| compound | symmetry | case | theory | remark | result | measured |
|---|---|---|---|---|---|---|
| CoMn2 | I4_1/amd | (001) facet, thickness t = 20.8 Å | PBEsol | not the ground state; doubtful | mean NN distance 2.418 Å; separation of the film's two opposite outermost atomic planes 19.54 Å; shortest interatomic distance 2.398 Å | - |
| Ag2CaTeSe4 | Imma | - | r²SCAN | - | DOS within ~0.4 eV of EF 0.365 states/eV per atom | - |
| Co5NiGa6 | Cmmm | - | r²SCAN | - | DOS within ~0.4 eV of EF 0.429 states/eV per atom; spin polarization around the Fermi energy 16.56 %; largest atomic spin magnetic moment 0.779 Bohr magnetons | - |
| AgCoY2 | P4/mmm | (110) facet, thickness t = 7.1 Å | HSE06 | doubtful | DOS within ~0.2 eV of EF 0.540 states/eV per atom | - |
| V2Ti2CN3 | R-3m | - | r²SCAN | - | lattice parameter a 2.966 Å; c 28.93 Å | - |
| Cr5TlSe8 | C2/m | neutral missing Se atom (v_{Se}) (site 4 of 4), simulation box of 28 atoms | SCAN+rVV10 | - | net μ_spin per cell 32 Bohr magnetons; largest atomic spin magnetic moment 3.650 Bohr magnetons | - |
| CrW3 | Fm-3m | (110) facet, thickness t = 8.7 Å | r²SCAN | - | WF 4.9 eV | - |
| ordered Cd0.75Zn0.25S0.25Se0.75 | Amm2 | - | Stillinger-Weber (force field) | - | bulk modulus B 60 GPa | - |
| Sr2MgS3 | P-3m1 | (10-10) surface, 3.5 Å film | r²SCAN | - | valence band maximum below the vacuum level 3.7 eV | - |
| Mo3Nb2S7Se3 | Cm | ultrathin sheet, 2-layer-thick film | r²SCAN+rVV10 | - | DOS within ~0.2 eV of EF 0.254 states/eV per atom | - |
| GaZn2Sc3 | P-3m1 | Ti atom occupying a Sc lattice site (Ti_{Sc}) (8-fold site), site fraction 1/18 | PET-MAD-S 1.6 (machine-learned potential) | - | energy of substitution 0.7 eV | - |
| wurtz-stannite Cu2MgSiS4 | - | Lu atom occupying a Mg lattice site (Lu_{Mg}), site fraction 1/4 | r²SCAN | - | energy of substitution 0.6 eV | - |
| AgCu2LiCl4 | I-4 | - | PET-OMAD-S (machine-learned potential) | - | GH 3.28 GPa; E_Hill 9.59 GPa; highest phonon frequency at q = 0 for the cell used in the calculation 324.3 1/cm; energy relative to the composition-weighted average of LiAg3Cl4 and LiCu3Cl4 in their I-42m forms 2.769 meV per atom; Poisson's ratio from the Hill-averaged bulk and shear moduli 0.461; longitudinal sound speed in the polycrystalline material 3.404 km s⁻¹ | - |
| ordered Sn1.5Si1.5N4 | C2 | neutral missing N atom (v_{N}) (site 3 of 4), simulation box of 28 atoms | PBEsol | doubtful: the moment doesn't fit the electron count, so bands are partly filled on this k-mesh | net μ_spin per cell 0.866 Bohr magnetons; largest atomic spin magnetic moment 0.120 Bohr magnetons | - |
| MnCr2Co6Ge3 | C2/m | - | r²SCAN | - | DOS within ~0.4 eV of EF 0.475 states/eV per atom; spin polarization around the Fermi energy 76.20 %; largest atomic spin magnetic moment 3.112 Bohr magnetons | - |
| Zn12CoMg | C2/m | - | HSE06 | - | calculated band gap 0.0 eV | - |
| PtAgBi2 | P-3m1 | (11-20) surface, 8.9 Å film | r²SCAN | - | WF 4.4 eV | - |
| RbKMgH4 | I4mm | - | PBEsol+D3 | - | calculated largest energy gap near the Fermi level 3.238 eV; calculated energy separation between the highest filled and lowest empty states 3.238 eV | - |
| Ca2Ir2GaAl | C2/c | Ag substituting for Ir, 1 in 8 | r²SCAN | - | DOS within ~0.4 eV of EF 0.419 states/eV per atom | - |
| SiO2 | P6_322 | Na atom occupying a Si lattice site (Na_{Si}), site fraction 1/12 | HSE06 | doubtful: it includes the strain energy of another functional's geometry | energy of substitution 12.2 eV | - |
| Ba2Ti6O13 | C2/m | - | HSE06 | - | DOS within ~0.4 eV of EF 0.087 states/eV per atom | - |
| Sb2TeSe2 | C2/m | - | HSE06+D3(BJ) | - | calculated band gap 0.3 eV | - |
| ZrCo4Ge6 | I-42m | (001) surface, 4.3 Å film | HSE06 | - | DOS within ~0.2 eV of EF 0.451 states/eV per atom | - |
| eulytine (Bi4Si3O12) | - | vanadium atom occupying a Si lattice site, site fraction 1/6 | PBEsol | - | net μ_spin per cell 1 Bohr magnetons; largest atomic spin magnetic moment 0.688 Bohr magnetons | - |
| ordered SrPt2Ga0.5Al1.5 | P-4m2 | neutral missing Pt atom (v_{Pt}) (site 2 of 3), 30-atom supercell, referenced to the pure elements | HSE06 | doubtful: it includes the strain energy of another functional's geometry | defect formation enthalpy ΔHf 2.0 eV | - |
| SnCs2Cl6 | P-3m1 | neutral missing Cl atom (v_{Cl}), simulation box of 27 atoms | PBEsol | - | net μ_spin per cell 1 Bohr magnetons; largest atomic spin magnetic moment 0.225 Bohr magnetons | - |
| CuPt5Co4 | P4/mmm | (101) facet, thickness t = 10.6 Å | HSE06 | doubtful: it includes the strain energy of another functional's geometry | surface energy γ 1.7 J/m² | - |
| SiGe | Pnnm | (100) surface, 11.1 Å film, hydrogen-capped | rMS-RPBEl | - | calculated band gap 1.4 eV | Si0.5Ge0.5 (alloy, amorphous): optical gap 1.45 eV (film, hydrogenated a-Si,Ge:H, about 50 at.% Ge, glow discharge, Tauc plot) |
| Ti2CN | P-1 | - | r²SCAN | - | lattice parameter a 3.026 Å; lattice parameter b 5.240 Å; c 7.997 Å | - |
| MoNbS3Se | Pm | ultrathin sheet, 4-layer-thick film | r²SCAN | - | calculated band gap 0.0 eV | - |
| Bi2SbTe | R-3m | - | PET-MAD-S 1.6 (machine-learned potential) | doubtful: it relaxed to a cell whose proportions differ from the given one's by over 8% | stiffness matrix element C44 37.86 GPa; Poisson's ratio from the Hill-averaged bulk and shear moduli 0.341; longitudinal sound speed in the polycrystalline material 3.156 km s⁻¹; transverse elastic wave velocity in the polycrystal 1.552 km s⁻¹; ΘD (elastic) 162.3 K | - |
| Be6Cd2Zn4Te11Br | P3m1 | far pair | r²SCAN | - | minimum Br–Br separation 5.966 Å | - |